Simulation summary

* ScZrNi₂ (P4/mmm): DFT (r2SCAN) formation energy -0.40 eV/atom
* Li₂Bi₂O₂SSe (P4mm): rVV10 formation energy -1.22 eV/atom
* NaLaIn2Br6 (R3): DFT (r2SCAN) formation energy -1.66 eV/atom
* Sr₂Zn₃Al₄Si (P4̄m2): r2SCAN+rVV10 (remark: doubtful: it includes the strain energy of another functional's geometry) formation energy -0.30 eV/atom
* In₃Ga₂P₃Sb₂ (R3m): PET-OMat-S+D3(BJ) (machine-learned potential) formation energy -0.08 eV/atom
* VNbN2 (Pmm2): TM formation energy -1.23 eV/atom
* Mg₂CdZn₂O₅ (R3m): hybrid DFT (HSE06) formation energy -1.87 eV/atom
* RbNa₂H₂F (I4/mmm): SevenNet-l3i5 (machine-learned potential) formation energy -0.94 eV/atom
* Zr₂Pt (Immm): MS-PBEl (remark: doubtful: it includes the strain energy of another functional's geometry) formation energy -0.77 eV/atom
* In₂GeTe₄ (C2/m): DFT (PBEsol) formation energy -0.18 eV/atom
* LaIrSn₃ (I4mm): DFT (PBEsol) formation energy -0.60 eV/atom
* Cd₂BeS₂Te (P3m1): hybrid DFT (HSE06) formation energy -0.54 eV/atom
* SrBr₂ (Pnma): hybrid DFT (HSE06) formation energy -2.38 eV/atom [observed: SrBr2 (P4/n): formation enthalpy = -171 kcal/mol (298 K)]
* yavapaiite-type BaGeP2O8 (C2/m): TM formation energy -2.45 eV/atom
* CoCu4Sn (F-43m): DFT (r2SCAN) (remark: not the ground state) formation energy 0.17 eV/atom
* RhAl₃ (Pmmn): TPSS formation energy -0.57 eV/atom
* TaNb₂Al (P4/mmm): hybrid DFT (HSE06) formation energy -0.22 eV/atom
* Pb₃Zn₂S₂Te₃ (Cm): rev-vdW-DF2 formation energy -0.43 eV/atom
* LaY₂Sn (P4/mmm): DFT (r2SCAN) formation energy -0.36 eV/atom
* K₄ZnSb₂ (R3̄m): r2SCAN+D3(BJ) formation energy -0.55 eV/atom
* ZrNiAuAl (P6̄m2): DFT (PBEsol) formation energy -0.63 eV/atom
* MgCd₂ZnSTe₃ (Amm2): PET-OMat-S (machine-learned potential) formation energy -0.56 eV/atom
* InB4P3As2 (I-4m2): PET-MAD-S 1.6 (machine-learned potential) formation energy -0.20 eV/atom
* Au2B (P63/mmc): r2SCAN+SOC formation energy 0.49 eV/atom
* BeMg2O3 (Imm2): DFT (r2SCAN) formation energy -2.78 eV/atom
* AgSc2AsSe2 (I-4m2): BEEF-vdW formation energy -0.96 eV/atom
* La₂ZnGa (Pmm2): DFT (PBEsol) formation energy -0.43 eV/atom
* ZrNbMoPd (F4̄3m): DFT (LDA) formation energy -0.23 eV/atom
* In₄BP₂As₃ (R3m): DFT (LDA) (remark: doubtful: it includes the strain energy of another functional's geometry) formation energy 0.03 eV/atom
* BaAgI₅Br (P1): hybrid DFT (HSE06) formation energy -0.89 eV/atom
* Y₃Pt₂NiGa₃ (P6̄2m): rev-vdW-DF2 (remark: doubtful: it includes the strain energy of another functional's geometry) formation energy -0.97 eV/atom
* BiSbSTe₂ (C2/m): r2SCAN+D3(BJ) formation energy -0.24 eV/atom